Computed values

Mg3ZnO4 (C2/m, No. 12), +1.6% (010) biaxial strain / PET-OMat-S (machine-learned potential) / V/N 10.0 Å³ per atom
HfZr3C2N2 (Pmmm, No. 47) / DFT-PBEsol / V/N 12.1 Å³ per atom
MoAu6Al (P4/mmm, No. 123) / r2SCAN+rVV10 (remark: not the ground state) / V/N 17.0 Å³ per atom
ZrTaTi2Ge2 (P4mm, No. 99) / DFT (r2SCAN) / V/N 17.1 Å³ per atom